Calculated properties

| Compound | Symmetry | Method | Remark | Energy of mixing from LaAu4 and LaPt4 in the I4/mmm structure [meV/atom] |
|---|---|---|---|---|
| Au2LaPt2 | Immm, no. 71 | PBEsol | doubtful: the cell and its end members may not have kept one structure | -23.20 |